r2SCAN+rVV10 predicts that a surface O atom (bonded to Al, and to B of the adsorbate; level with the adsorbate-free surface's top heavy atom) beside intact adsorbed BCl3 on (3OH + H2O)/AlN(0001) with one adsorbate on each top-layer Al (adsorption density 1.00 nm⁻²) (remark: the slab has an unscreened polarization field; the surface is metastable, as it has a lower form; a bond of the surface opens) has a bond length O-Al of 1.73 Å and a bond length O-B (to the adsorbate) of 1.35 Å.